According to r2SCAN, CuYCaAs2 (space group P6_3mc, #186) has a formation energy of -1.27 eV per atom.
According to r2SCAN, NiMnAsP (space group P3m1, #156) has a formation energy of -0.41 eV per atom.
At the r²SCAN+rVV10 level, Ba2SeCl2 (space group P-3m1, #164) shows a formation energy of -2.74 eV per atom.
At the r²SCAN+rVV10 level, Ba2Ca2Sb2Te (space group P212121) shows a formation energy of -1.46 eV per atom.
At the vdW-DF-cx level, BiClF2 (space group R3m, #160) shows a formation energy of -1.98 eV per atom.
According to r2SCAN, SrNI (space group C2/m, #12) has a formation energy of -1.20 eV per atom.
In the lab, InS (Pnnm) shows a formation enthalpy of -33 kcal/mol (298 K). At the r²SCAN+rVV10 level, InS (space group R-3m, #166) shows a formation energy of -0.61 eV per atom.
According to r²SCAN+rVV10, CsGaTe2 (space group C2/c) has a formation energy of -0.87 eV per atom.